* GaTe, 2D slab, uniaxial ΔL/L0 = +1.5% along the in-plane direction orthogonal to a shortest lattice vector: PBE electron affinity 3.94 eV
* YInTe2Cl2, sheet, +2.4% biaxial strain in its plane: revPBE (remark: doubtful) electron affinity 3.93 eV
* BiSbTe3, 2D slab: HSE06 electron affinity 4.22 eV
* SnSSe, sheet: HSE06@PBE (remark: doubtful) electron affinity 5.18 eV
* Li4OI2, sheet, +2.25% biaxial strain in its plane: LDA electron affinity 2.06 eV
* W2Mo2S5Se3, 2D slab, uniaxial ΔL/L0 = +1.2% along the in-plane direction orthogonal to a shortest lattice vector: r2SCAN (remark: doubtful) electron affinity 3.87 eV
* PbZrBr6, 2D slab, in-plane strain: -1.5%, biaxial: r2SCAN electron affinity 4.20 eV
* AlS, 2D slab, constrained to the AlSe lattice: PBEsol electron affinity 3.63 eV
* Si2AsP, 2D slab: LDA (remark: doubtful) electron affinity 4.22 eV
* AlSe, 2D slab, constrained to the GaSe lattice: r2SCAN+SOC electron affinity 3.75 eV
* HfO2, 2D slab: PBEsol electron affinity 3.13 eV
* Sb2Te3, sheet, +6% biaxial strain in its plane: PBE+D3 electron affinity 5.13 eV
* BiAsSe2Te, 2D slab: PBEsol (remark: doubtful) electron affinity 4.85 eV
* As2O3, sheet: HSE06 electron affinity 1.78 eV
* As4S3Se3, sheet: HSE06 electron affinity 4.66 eV
* ScSbS3, 2D slab: r2SCAN (remark: doubtful) electron affinity 4.04 eV
* SnS2, sheet, +2% biaxial strain in its plane: TPSS electron affinity 5.29 eV
* W3S5Se, 2D slab: PW91 (remark: doubtful) electron affinity 3.56 eV
* WMoS4, 2D slab, in-plane strain: +1.5%, biaxial: revPBE electron affinity 4.29 eV
* As, 2D slab: LDA electron affinity 3.73 eV
* GeS, 2D slab, in-plane strain: +3%, biaxial: PBE electron affinity 3.27 eV
* Sn2PNCl2, 2D slab: r2SCAN+SOC (remark: doubtful) electron affinity 5.00 eV
* GeSe, 2D slab: r2SCAN electron affinity 3.27 eV
* WMo3SSe7, 2D slab, in-plane strain: +2%, biaxial: PBE+SOC (remark: doubtful) electron affinity 4.29 eV
* GaP, 2D slab, constrained to the GaAs lattice: LDA electron affinity 5.23 eV
* CuTe2Br, 2D slab, constrained to the CuTe2Cl lattice: PBE+D3(BJ) electron affinity 4.09 eV
* MoS3, sheet: PBEsol (remark: doubtful) electron affinity 5.60 eV
* SnSe, sheet, +1.5% biaxial strain in its plane: HSEsol electron affinity 3.46 eV
* Zn2PBr, 2D slab, -0.75% uniaxial strain along the shortest lattice vector: HSE06@PBE (remark: doubtful) electron affinity 3.59 eV
* In2SeS, sheet: LDA (remark: doubtful) electron affinity 4.67 eV
* AlN, 2D slab: MS2 electron affinity 2.22 eV
* SnSb2Te4, 2D slab: PBEsol electron affinity 4.30 eV